First-principles data

## RuCoGa₂ (space group Fm3̄m, no. 225)
r²SCAN+rVV10 results
energy of formation: -0.29 eV per atom

## GaGeSb (space group R3̄m, no. 166)
GGA-PBEsol results
elastic constant C33: 116.0 GPa
elastic constant C44: 26.77 GPa
Poisson's ratio (Hill average): 0.267
Vickers hardness (empirical estimate): 4.543 GPa
longitudinal speed of sound in a polycrystal: 4.158 km/s
transverse speed of sound in a polycrystal: 2.343 km/s

## GaAl2P2Sb (space group Imm2), neutral Al vacancy (next to 4 P), 30-atom cell
r²SCAN+D3(BJ) results
calculated widest gap near the Fermi level: 0.986 eV
calculated gap between filled and empty levels: 0.000 eV

## MnCo₃Al₂ (space group P4/mmm, no. 123)
GGA-PBEsol results
density of states within about 0.4 eV of the Fermi level: 0.600 states/eV per atom
spin polarisation near the Fermi level: 58.93 %
largest spin moment on one atom: 2.583 μB

## Ca₅Ge₃H (space group I4/mcm, no. 140), Vac_H⁰, relative to the pure elements, supercell of 36 atoms
SevenNet-0 (machine-learned potential) results
defect formation energy: 0.86 eV

## AcHgO6I (space group P312), neutral F interstitial, 27-atom cell
HSE06 results
calculated widest gap near the Fermi level: 2.410 eV
calculated gap between filled and empty levels: 0.400 eV
net spin moment of the cell: 1 μB
largest spin moment on one atom: 0.151 μB

## PtPdAuGa (space group P4mm, no. 99)
r²SCAN results
volume: 15.4 Å³ per atom

## Cs₂In₂As₂O (space group C2/m, no. 12), (010) face, film thickness 6.5 Å
AM05 results
remark: doubtful: it includes the strain energy of another functional's geometry
surface energy: 0.45 J/m²

## Bi2Sb2S3Te3 (space group P2/m)
rVV10 results
lowest optical phonon at the zone centre (negative if imaginary): 19.83 cm⁻¹

## CaSc₄Ni₅ (space group P4/mmm, no. 123), (110) face, film thickness 6.7 Å
HSE06 results
density of states within about 0.2 eV of the Fermi level: 0.485 states/eV per atom

## Co₃Ga₂Al₂ (space group R3̄m, no. 166), (0001) face, film thickness 6.4 Å
r²SCAN results
surface energy: 1.55 J/m²

## Pt₅Ni₄ (space group C2/m, no. 12), (001) face, film thickness 22.7 Å
r²SCAN results
surface energy: 2.11 J/m²

## ordered Ga₀.₂Al₀.₈P₀.₂As₀.₈ (space group Cm, no. 8)
PET-OMAD-S (machine-learned potential) results
remark: without LO-TO splitting
top optical phonon: 410 cm⁻¹

## hcp Ni (space group P63/mmc)
r²SCAN results
net moment: 0.72 μB per atom
expt.: Ni (Fm-3m): saturation moment per atom 0.6 μB (bulk)

## Ti₃Au₄ (space group I4/mmm, no. 139), (100) face, film thickness 8.4 Å
r²SCAN results
mean distance to the nearest neighbour: 2.709 Å
distance between the film's outermost nuclei: 6.790 Å
shortest distance between two atoms: 2.674 Å

## SiAsS (space group P1̄, no. 2), nanosheet, 2L
rev-vdW-DF2 results
ionization potential: 5.64 eV

## SrInAlGe2 (space group P3m1)
HISS results
density of states within about 0.4 eV of the Fermi level: 0.064 states/eV per atom

## AgInSeSO₈ (space group Cm, no. 8)
r²SCAN results
remark: doubtful
hole mass (harmonic mean over directions): 4.497 m_e

## SrRhO₆I (space group P312, no. 149)
HSE06 results
lattice constant a: 5.183 Å
lattice constant c: 5.394 Å
density: 5.472 g/cm³
mean distance to the nearest neighbour: 1.973 Å
shortest distance between two atoms: 1.888 Å

## thortveitite (Sc2Si2O7) (space group C2/m), Ge substituting for Sc, 1 in 6
DD-RSH-CAM results
calculated widest gap near the Fermi level: 3.202 eV
calculated gap between filled and empty levels: 2.978 eV
net spin moment of the cell: 1 μB
largest spin moment on one atom: 0.417 μB

## SrGe₂O₅ (space group C2/c, no. 15), In_Ge (6-fold site), substitution level 1/8
GGA-PBEsol results
net spin moment of the cell: 1 μB
largest spin moment on one atom: 0.212 μB

## V₃RuNi₃Si₅ (space group R3m, no. 160), Nb_V (site 2 of 3), substitution level 1/9
GGA-PBEsol results
density of states within about 0.4 eV of the Fermi level: 0.639 states/eV per atom
net spin moment of the cell: 0.000 μB
largest spin moment on one atom: 0.000 μB

## La₂Pd₆Al (space group P3̄m1, no. 164), (101̄0) face, film thickness 9.9 Å
HSE12s results
remark: doubtful: it includes the strain energy of another functional's geometry
surface energy: 1.26 J/m²

## MnRu₂Al₅ (space group I4/mmm, no. 139)
r²SCAN results
density of states within about 0.4 eV of the Fermi level: 0.328 states/eV per atom
spin polarisation near the Fermi level: -29.39 %
largest spin moment on one atom: 2.231 μB